Computed values

rhombohedral AlMn<sub>2</sub>S<sub>8</sub>V<sub>3</sub> [R-3m] | r2SCAN meta-GGA | net magnetic moment μ: 0.29 Bohr magnetons per atom
tetragonal HgK<sub>2</sub>SiTe<sub>4</sub> [P4/nbm], ordering with P-42m symmetry, 100% of pairs unlike | SOGGA (remark: doubtful) | electron effective mass: 0.38 m₀
tetragonal AuCs<sub>2</sub>H<sub>5</sub> [I4mm], -1% biaxial strain parallel to (001) | DFT (PBEsol) | average volume per atom: 22.0 Å³ per atom
monoclinic OSe<sub>5</sub>Si<sub>4</sub> [C2/m] | HSE06 hybrid DFT | density of states within about 0.2 eV of the Fermi energy: 0.246 states/eV per atom
CsNiS2 [Immm] | DFT (PBEsol) | average volume per atom: 26.1 Å³ per atom
SrCaNI [R-3m] | r²SCAN+D3(BJ) | ΔH<sub>f</sub>: -1.49 eV atom⁻¹
HfMoSe3Te [P3m1] | rVV10 | arithmetic mean of the Voigt and Reuss shear moduli: 25.26 GPa | Young's modulus (Voigt–Reuss–Hill average): 61.93 GPa | elastic stiffness coefficient c<sub>11</sub>: 106.2 GPa | elastic stiffness coefficient c<sub>12</sub>: 18.13 GPa | elastic stiffness coefficient c<sub>13</sub>: 16.57 GPa | elastic stiffness coefficient c<sub>33</sub>: 47.46 GPa
orthorhombic B<sub>2</sub>Ru<sub>3</sub>Si<sub>2</sub> [Cmmm] | PET-MAD-S 1.6 (machine-learned potential) | arithmetic mean of the Voigt and Reuss shear moduli: 109.4 GPa | Young's modulus (Voigt–Reuss–Hill average): 286.4 GPa | Poisson's ratio (Voigt–Reuss–Hill average): 0.308 | longitudinal sound speed in the polycrystalline material: 6.877 km s⁻¹ | polycrystalline shear wave velocity: 3.621 km s⁻¹ | Debye characteristic temperature from elastic data: 544.9 K
tetragonal Fe<sub>3</sub>Ni<sub>5</sub> [P4/mmm] | PET-OMat-S (machine-learned potential) | ΔH<sub>f</sub>: -0.05 eV atom⁻¹
TaV2Nb2Si10 [I4/mmm] | OFR2 | density of states within about 0.4 eV of the Fermi energy: 0.372 states/eV per atom
LiMgRh8Zn2Ga4 [I4/mmm] | DFT (PBEsol) | theoretical band gap E<sub>g</sub>: 0.00 eV
orthorhombic Cu<sub>2</sub>Lu<sub>2</sub>PbS<sub>6</sub>Sr [Amm2] | r2SCAN meta-GGA | electron effective mass: 0.65 m₀
orthorhombic CFI<sub>3</sub> [Pnma], at 3 GPa | r²SCAN+D3(BJ) | average volume per atom: 26.8 Å³ per atom
Nd2MnReSn2 [P-4m2] | BEEF-vdW (remark: doubtful) | net magnetic moment μ: 1.65 Bohr magnetons per atom
BaPdBi2 [Cmcm] | DFT (PBEsol) | average volume per atom: 30.0 Å³ per atom
TlSe-type GaInTe<sub>2</sub>, -3% (100) biaxial strain, out-of-plane dimension fixed | DFT (PBEsol) | total energy per atom referenced to zero strain: 15.13 meV per atom | average in-plane normal stress (+ tensile, − compressive): -2.931 GPa
monoclinic CsSb [P2<sub>1</sub>/c] | r2SCAN meta-GGA | electron effective mass: 0.47 m₀
KCaClBr2 [Cmcm] | DFT-LDA | ΔH<sub>f</sub>: -2.32 eV atom⁻¹
monoclinic Ag<sub>2</sub>AuSb<sub>4</sub> [C2/m], +1% biaxial strain parallel to (001) | HISS | density of states within about 0.2 eV of the Fermi energy: 0.400 states/eV per atom
monoclinic CoNb<sub>4</sub>Pt<sub>3</sub>Si<sub>4</sub> [Pm] | MS-PBEl (remark: doubtful: it includes the strain energy of another functional's geometry) | ΔH<sub>f</sub>: -0.81 eV atom⁻¹
orthorhombic Pb<sub>3</sub>Ti<sub>2</sub> [Fdd2] | DFT-LDA | density of states within about 0.2 eV of the Fermi energy: 0.896 states/eV per atom
CsRbPtC2 [P3m1] | HISS+SOC | average volume per atom: 27.8 Å³ per atom
monoclinic GdO<sub>4</sub>V [P2/c], cell parameters taken from GdTaO<sub>4</sub> | DFT (PBEsol) (remark: doubtful) | hole effective mass (harmonic mean over directions): 1.624 m₀
tetragonal Ca<sub>3</sub>Hf<sub>2</sub>S<sub>7</sub> [I4/mmm] | MVS | hole effective mass (harmonic mean over directions): 0.678 m₀